DFT results

With r²SCAN, we obtain for a Co dopant on a Ni site (Co_Ni) (site 4 of 4) in MoNi₄Si₉Ti (Cm) (1 out of 12) a density of states within about 0.4 eV of the Fermi energy of 0.355 states/eV per atom.
Calculations on a (010) slab of Mg₂S₄SeZn₃ (Cm) (3.9 Å thick) with GGA-PBEsol yield an ionization potential of 6.27 eV.
Calculations on Ti2TaMoPt4Al8 (Fmm2) with r²SCAN yield a mean nearest-neighbour (NN) distance of tantalum for a coordination number of 12 of 2.801 Å.
Calculations on a (010) slab of BrI₂Li₃ (Imm2) (13.1 Å thick) with r2SCAN+rVV10 yield an electron affinity of 2.04 eV.
Calculations on GaGeMn (I4/mmm) with SevenNet-0 (machine-learned potential) yield a volume per atom of 15.4 Å³ per atom.
Calculations on GaGe₂Ni₂ (Pmmn) with SevenNet-0 (machine-learned potential) yield an E_f of -0.25 eV per atom.
Calculations on the neutral S vacancy (V_S) in Pd₃S₂Sb₂ (I2₁3) (supercell size: 28 atoms) with MS1 (remark: doubtful: the cells may differ in a second way, such as a distortion that only some of them made, so their differences needn't come from the stated change) yield a density of states within about 0.4 eV of the Fermi energy of 0.316 states/eV per atom.
Calculations on a (112̄0) slab of AgCuF₆ (R3̄) (13.1 Å thick) with GGA-PBEsol yield a net magnetization of 0.01 μ_B/atom.
With r²SCAN, we obtain for the neutral Cr vacancy (V_Cr) in AlCr (Fd3̄m) (supercell size: 32 atoms) (remark: doubtful: the moment doesn't fit the electron count, so bands are partly filled on this k-mesh) a calculated E_LUMO − E_HOMO of 0.000 eV.
Calculations on the (110) surface of LiTaIrAl (F-43m) (6.5 Å film) with HISS yield a WF of 3.94 eV.
Calculations on NbMoSe2Te2 (Cm) with OFR2 (remark: doubtful: it includes the strain energy of another functional's geometry) yield an E_f of -0.60 eV per atom.
Calculations on a Cu dopant on a Hg site (Cu_Hg) (site 1 of 3) in Ag₄Hg₃Se₉Sn₂ (P1) (1 out of 6) with HSE (remark: doubtful: it includes the strain energy of another functional's geometry) yield a ΔE_sub of 0.52 eV.
With PET-OMat-S (machine-learned potential), we obtain for a neutral Cu antisite on the Nb site (Cu_Nb) in CuNbPd₆ (P4/mmm) (32-atom simulation cell, with respect to the elemental phases) a defect formation enthalpy ΔH_f of 1.87 eV.
Calculations on the neutral S self-interstitial (Sᵢ) in SZr₃ (P1) (supercell size: 32 atoms) with r2SCAN+D3(BJ)-ATM yield a density of states within about 0.4 eV of the Fermi energy of 0.707 states/eV per atom.
With PET-OMAD-S+D3(BJ) (machine-learned potential), we obtain for an ultrathin sheet of Se₅Zr (Cmcm) (number of layers: 2) a cleavage energy of 0.57 J m-2.
With r²SCAN, we obtain for a (112̄0) slab of Cl₆Cr₂In (P3̄1m) (6.2 Å thick) a net magnetization of 0.78 μ_B/atom.